First-principles data

Formula & Space group & Functional & Remark & Result \\
\hline
Ce2ZnAs4 & P-4m2 & r2SCAN+rVV10 & the magnetic order is undecided & maximum local moment m$_{max}$ 0.79 Bohr magnetons; magnetic polarization J 0.00 T; magnitude of the spin polarization at the Fermi level 0.00 %; energy advantage of parallel spin alignment over the best alternative arrangement -3 meV per magnetic atom \\
Ti$_3$Ni$_2$In & P4/mmm, no. 123 & r²SCAN & - & maximum local moment m$_{max}$ 0.80 Bohr magnetons; magnetic polarization J 0.00 T; magnitude of the spin polarization at the Fermi level 0.00 %; energy advantage of parallel spin alignment over the best alternative arrangement -9 meV per magnetic atom \\
Ba$_2$Mn$_2$P$_2$O & P6$_3$/mmc, no. 194 & r2SCAN+rVV10 & - & maximum local moment m$_{max}$ 3.75 Bohr magnetons; magnetic polarization J 0.00 T; energy advantage of parallel spin alignment over the best alternative arrangement -116 meV per magnetic atom \\
TaMo$_2$O$_6$ & P4$_2$/mnm, no. 136 & r2SCAN+rVV10 & - & maximum local moment m$_{max}$ 0.98 Bohr magnetons; magnetic polarization J 0.00 T; energy advantage of parallel spin alignment over the best alternative arrangement -82 meV per magnetic atom \\